| Formula | Space group | Method | Result |
|---|---|---|---|
| Au3CuSb8 | C2/m, no. 12 | r²SCAN+SOC | DOS near EF (about ±0.4 eV) 0.402 states/eV per atom; ΔE_mix vs. Pnnm CuSb2 and Pnnm AuSb2 -4.721 meV per atom |
| CGe2Pb2Si3 | C2 | TPSS | DOS near EF (about ±0.4 eV) 0.116 states/eV per atom |
| alpha-Sn | - | SG4 | DOS near EF (about ±0.4 eV) 0.085 states/eV per atom |
| In2LuSc3Zn2 | I4mm, no. 107 | HSE06 hybrid DFT | DOS near EF (about ±0.4 eV) 0.478 states/eV per atom; Voigt–Reuss–Hill shear modulus 42.04 GPa; isotropic Young's modulus in the Voigt–Reuss–Hill (VRH) scheme 105.7 GPa; highest Gamma-point phonon wavenumber of the calculated cell 239.2 cm^-1; ΔE_mix vs. P4/mmm Sc2ZnIn and P4/mmm Lu2ZnIn 5.745 meV per atom; Poisson's ratio (Hill) 0.257 |